Simulation summary

Task: estimate the r2SCAN result for strontium lanthanum bromide (SrLaBr5) (P21/m).
Answer: electronic part of the relative permittivity (εel) 3.45

Task: estimate the r2SCAN result for ZrO2 (Pbcm).
Answer: electronic part of the relative permittivity (εel) 5.22, lowest zone-centre optical mode frequency -169 cm⁻¹ and highest zone-centre vibrational frequency including the LO shift 832 cm⁻¹
As measured, ZrO2 (phase not stated) has an electronic permittivity of 4.8 (from refractive index squared).

Q: What does r2SCAN give for CN4Zr2 (P-3m1)?
A: The electronic part of the relative permittivity (εel) is 6.37.

Task: estimate the r2SCAN result for BInO2 (P21).
Answer: electronic part of the relative permittivity (εel) 4.69

Q: What does r2SCAN give for magnesium gallium telluride (MgGa2Te4) (I-4)?
A: The electronic part of the relative permittivity (εel) is 7.74.

Q: What does r2SCAN give for Cs3O4P (Pmmn)?
A: The electronic part of the relative permittivity (εel) is 2.74, the lowest zone-centre optical mode frequency is 41 cm⁻¹ and the highest zone-centre vibrational frequency including the LO shift is 1045 cm⁻¹.

Task: estimate the r2SCAN result for SD-Li2NO2P.
Answer: electronic part of the relative permittivity (εel) 2.85, lowest zone-centre optical mode frequency 203 cm⁻¹ and highest zone-centre vibrational frequency including the LO shift 1189 cm⁻¹

Task: estimate the r2SCAN result for sodium bismuth zinc telluride (NaBiZn2Te4) (P-3m1).
Answer: electronic part of the relative permittivity (εel) 10.07

Task: estimate the HSE06 result for cesium lead tantalum oxide (CsPb2Ta3O10) (P4/mmm).
Answer: electronic part of the relative permittivity (εel) 4.40, lowest zone-centre optical mode frequency -66 cm⁻¹ and highest zone-centre vibrational frequency including the LO shift 959 cm⁻¹

Q: What does r2SCAN give for ClOSc (Pmmn)?
A: The electronic part of the relative permittivity (εel) is 3.43.

Task: estimate the r2SCAN result for lanthanum gallium nitride (LaGaN2) (I-42d).
Answer: electronic part of the relative permittivity (εel) 7.48

Task: estimate the r2SCAN result for thallium platinum selenide (TlPt2Se3) (P-3m1).
Answer: electronic part of the relative permittivity (εel) 19.96